{"compound": "Pm-3m RbGeI3(100) on C2/m Ga4GeO8(001)", "method": "r²SCAN+rVV10 with HSE06 band edges", "barrier height for electrons going from the substrate to the film [eV]": 1.04}
{"compound": "R-3 ZnSnF6(01-12) on P3221 SiO2(10-10)", "method": "r²SCAN+rVV10 with HSE06 band edges", "barrier height for electrons going from the substrate to the film [eV]": -2.48}
{"compound": "CuInSe2(110) covered by PtAs2(110)", "method": "r²SCAN+rVV10 with HSE06 band edges", "barrier height for electrons going from the substrate to the film [eV]": 0.153}
{"compound": "Pm-3m TlBr(110) on P3221 SiO2(10-10)", "method": "r²SCAN+rVV10 with HSE06 band edges", "barrier height for electrons going from the substrate to the film [eV]": -3.55}